crystal; space group; method; result
Na3CoPd3O8; C2/m; r2SCAN+U; "density of states effective mass for electrons 1.2 m₀; conduction band effective density of states Nc at room temperature 3.5e+19 cm⁻³; CB1–CB2 separation within the CBM spin channel 0.03 eV; effective hole mass 4.8 m₀; mdh* 4.8 m₀; effective density of states at the valence band edge at room temperature 2.7e+20 cm⁻³"
MgCaLiSiN3; C2/m; DFT (r2SCAN); "density of states effective mass for electrons 2.1 m₀; conduction band effective density of states Nc at room temperature 7.7e+19 cm⁻³; gap to the next-higher conduction band 0.64 eV; effective hole mass 1.1 m₀; mdh* 1.6 m₀; effective density of states at the valence band edge at room temperature 5.2e+19 cm⁻³"
CrCo2RbCl8; R-3; r2SCAN+U+rVV10; "density of states effective mass for electrons 13 m₀; conduction band effective density of states Nc at room temperature 1.1e+21 cm⁻³; CB1–CB2 separation within the CBM spin channel 0.00 eV; energy separation to the opposite-spin conduction band minimum 1.31 eV; effective hole mass 7.1 m₀; mdh* 7.4 m₀"
AuKCsH3; P63/mmc; DFT (r2SCAN); "density of states effective mass for electrons 1.4 m₀; conduction band effective density of states Nc at room temperature 4.3e+19 cm⁻³; gap to the next-higher conduction band 0.18 eV; effective hole mass 2.8 m₀; mdh* 3.5 m₀; effective density of states at the valence band edge at room temperature 1.6e+20 cm⁻³"
Na3GaB4O9; P21/m; DFT (r2SCAN); "density of states effective mass for electrons 0.59 m₀; conduction band effective density of states Nc at room temperature 1.1e+19 cm⁻³; gap to the next-higher conduction band 1.45 eV; effective hole mass 6.3 m₀; mdh* 8.5 m₀; effective density of states at the valence band edge at room temperature 6.2e+20 cm⁻³"
TaScPtO6; P42nm; DFT (r2SCAN); "density of states effective mass for electrons 0.68 m₀; conduction band effective density of states Nc at room temperature 1.4e+19 cm⁻³; gap to the next-higher conduction band 0.58 eV; effective hole mass 2.9 m₀; mdh* 6.3 m₀; effective density of states at the valence band edge at room temperature 4e+20 cm⁻³"
Ni4O9P2; P21/c; r2SCAN+U; "density of states effective mass for electrons 23 m₀; conduction band effective density of states Nc at room temperature 2.8e+21 cm⁻³; CB1–CB2 separation within the CBM spin channel 0.00 eV; energy separation to the opposite-spin conduction band minimum 0.37 eV; effective hole mass 7.2 m₀; mdh* 4.6 m₀"
In2ZnGeN4; I-42m; DFT (r2SCAN); "density of states effective mass for electrons 0.097 m₀; conduction band effective density of states Nc at room temperature 7.5e+17 cm⁻³; gap to the next-higher conduction band 2.92 eV; effective hole mass 1.0 m₀; mdh* 2.1 m₀; effective density of states at the valence band edge at room temperature 7.4e+19 cm⁻³"
C13H8N2O5; P-1; r2SCAN+rVV10; "density of states effective mass for electrons 8.0 m₀; conduction band effective density of states Nc at room temperature 5.7e+20 cm⁻³; gap to the next-higher conduction band 0.01 eV; effective hole mass 24 m₀; mdh* 13 m₀; effective density of states at the valence band edge at room temperature 1.1e+21 cm⁻³"
C14H18MgO; C2/c; r2SCAN+rVV10; "density of states effective mass for electrons 3.6 m₀; conduction band effective density of states Nc at room temperature 1.7e+20 cm⁻³; gap to the next-higher conduction band 0.12 eV; effective hole mass 19 m₀; mdh* 15 m₀; effective density of states at the valence band edge at room temperature 1.5e+21 cm⁻³"
C14H15ClO2; P21; r2SCAN+rVV10; "density of states effective mass for electrons 8.2 m₀; conduction band effective density of states Nc at room temperature 5.9e+20 cm⁻³; gap to the next-higher conduction band 0.00 eV; effective hole mass 13 m₀; mdh* 12 m₀; effective density of states at the valence band edge at room temperature 1.1e+21 cm⁻³"
Zn3Sb4O6F6; I-43m; DFT (r2SCAN); "density of states effective mass for electrons 0.91 m₀; conduction band effective density of states Nc at room temperature 2.2e+19 cm⁻³; gap to the next-higher conduction band 0.00 eV; effective hole mass 1.8 m₀; mdh* 6.2 m₀; effective density of states at the valence band edge at room temperature 3.9e+20 cm⁻³"
CdCeAsO; P4/nmm; DFT (r2SCAN); "density of states effective mass for electrons 1.4 m₀; conduction band effective density of states Nc at room temperature 4.3e+19 cm⁻³; CB1–CB2 separation within the CBM spin channel 0.02 eV; effective hole mass 16 m₀; mdh* 16 m₀; effective density of states at the valence band edge at room temperature 1.6e+21 cm⁻³"
LaHoPdSe3; P21/m; DFT (r2SCAN); "density of states effective mass for electrons 0.73 m₀; conduction band effective density of states Nc at room temperature 1.6e+19 cm⁻³; gap to the next-higher conduction band 0.25 eV; effective hole mass 0.77 m₀; mdh* 0.92 m₀; effective density of states at the valence band edge at room temperature 2.2e+19 cm⁻³"
Zr2I3Br3; P-62m; r2SCAN+rVV10; "density of states effective mass for electrons 3.1 m₀; conduction band effective density of states Nc at room temperature 1.4e+20 cm⁻³; gap to the next-higher conduction band 0.19 eV; effective hole mass 0.31 m₀; mdh* 2.8 m₀; effective density of states at the valence band edge at room temperature 1.1e+20 cm⁻³"
MnNa2CsO4; I-42m; r2SCAN+U; "density of states effective mass for electrons 15 m₀; conduction band effective density of states Nc at room temperature 1.5e+21 cm⁻³; CB1–CB2 separation within the CBM spin channel 0.00 eV; effective hole mass 2.4 m₀; mdh* 3.6 m₀; effective density of states at the valence band edge at room temperature 1.7e+20 cm⁻³"